DFT results

compound  space group  theory  density ρ [g cm⁻³]  decomposition energy (negative if stable) [meV atom⁻¹]  cohesive energy [eV/atom]  N(E$_F$) [per eV per atom]
Rh$_3$SZr$_5$  P6$_3$/mcm  DFT (r2SCAN)  7.98  77  6.23  0.68